formula, system, theory, remark, "energy of molecular adsorption, with negative values meaning bound [eV]"
bare TiN(100), "(2,4-dimethylpentadienyl)(ethylcyclopentadienyl)ruthenium adsorbed on a full inhibitor layer of pyridine (bound by pyridine → C5H4N* + ½ H2; 4.5 per nm²), less one molecule per cell,, 1.78 nm² cell", rev-vdW-DF2//r2SCAN+rVV10, not checked against measurements; its electronic state is in doubt, -0.60